Computed values

At the r²SCAN level, the (110) surface of SrMgSe2 (space group P4/mmm) (8.9 Å film) shows an E_surf of 0.27 J/m^2.
According to GGA-PBEsol, the cubic zinc telluride(110) surface (4.3-Å-thick slab) has an E_surf of 0.28 J/m^2. As measured, it has a surface energy of 0.56 J/m² ((110) face, fracture energy, fracture experiments).
According to MACE-MPA-0 (machine-learned potential), a (001)-oriented surface of tetragonal cobalt difluoride (CoF2) (space group P4_2/mnm) (8.0-Å-thick slab) has an E_surf of 0.76 J/m^2.
At the EAM (force field) level, the (10-11) surface of AuAg (space group R-3m) (10.1 Å film) shows an E_surf of 1.05 J/m^2.
According to RPBE, the rock-salt lead(II) selenide(110) surface (11.0-Å-thick slab) (remark: doubtful: it includes the strain energy of another functional's geometry) has an E_surf of 0.30 J/m^2.
According to optB88-vdW, the trigonal Pd3CuSn4(10-10) surface (space group P-3m1) (7.1-Å-thick slab) (remark: doubtful: it includes the strain energy of another functional's geometry) has an E_surf of 1.10 J/m^2.
At the SevenNet-0 (machine-learned potential) level, the monoclinic cobalt monogermanide(100) surface (11.4-Å-thick slab) shows an E_surf of 1.53 J/m^2.
According to GGA-PBEsol, the monoclinic CsInSe3(100) surface (space group P2_1/c) (8.0-Å-thick slab) has an E_surf of 0.08 J/m^2.
At the LDA level, the β-gallia(100) surface (space group C2/m) (17.9-Å-thick slab) (remark: doubtful: it includes the strain energy of another functional's geometry) shows an E_surf of 0.81 J/m^2.
At the GGA-PBEsol level, the (110) surface of TiFe (space group Pm-3m) (8.2 Å film) shows an E_surf of 2.85 J/m^2.
At the PBE+D3 level, the (11-20) surface of CdMgSTe (space group P3m1) (8.6 Å film) (remark: doubtful: it includes the strain energy of another functional's geometry) shows an E_surf of 0.43 J/m^2.
According to MACE-MPA-0+D3(BJ) (machine-learned potential), the wurtzite aluminium arsenide(11-20) surface (12.0-Å-thick slab) has an E_surf of 0.83 J/m^2.
According to r2SCAN+rVV10, the (010) surface of TiSi (space group Cmmm) (12.3 Å film) (remark: doubtful: it includes the strain energy of another functional's geometry) has an E_surf of 1.43 J/m^2.
According to GGA-PBEsol, the α-PbO2-type stannic oxide(100) surface (9.5-Å-thick slab) has an E_surf of 1.72 J/m^2.
According to PET-OMat-S (machine-learned potential), the (11-20) surface of WMo2C3 (space group P-6m2) (8.6 Å film) has an E_surf of 3.54 J/m^2.
At the WC level, the B2 ScCd(110) surface (space group Pm-3m) (7.4-Å-thick slab) (remark: doubtful: it includes the strain energy of another functional's geometry) shows an E_surf of 1.27 J/m^2.
At the GGA-PBE level, the rhombohedral Mo2As2O(0001) surface (space group R-3m) (12.6-Å-thick slab) (remark: doubtful: it includes the strain energy of another functional's geometry) shows an E_surf of 0.46 J/m^2.
At the LDA level, the (10-10) surface of Na2LiSn (space group P63/mmc) (13.0 Å film) (remark: doubtful: it includes the strain energy of another functional's geometry) shows an E_surf of 0.52 J/m^2.
According to GGA-PBE, the tetragonal AgCuIn4(100) surface (space group I422) (10.2-Å-thick slab) (remark: doubtful: it includes the strain energy of another functional's geometry) has an E_surf of 0.62 J/m^2.
At the LDA level, the hexagonal Ir3Pt(0001) surface (space group P6_3/mmc) (6.7-Å-thick slab) (remark: doubtful: it includes the strain energy of another functional's geometry) shows an E_surf of 2.37 J/m^2.
At the GGA-PBE level, the trigonal InAl2P3(11-20) surface (space group P3m1) (8.0-Å-thick slab) shows an E_surf of 0.72 J/m^2.
According to GGA-PBE, the (100) surface of RuPdGe2 (space group P21) (9.7 Å film) (remark: doubtful: it includes the strain energy of another functional's geometry) has an E_surf of 0.78 J/m^2.
According to GGA-PBE, the tetragonal ordered Sn0.5Si0.5(100) surface (space group I-4m2) (8.0-Å-thick slab) has an E_surf of 0.58 J/m^2.
At the LAK level, a (0001)-oriented surface of rhombohedral lutetium oxide fluoride (LuOF) (space group R-3m) (6.2-Å-thick slab) (remark: doubtful: it includes the strain energy of another functional's geometry) shows an E_surf of 1.15 J/m^2.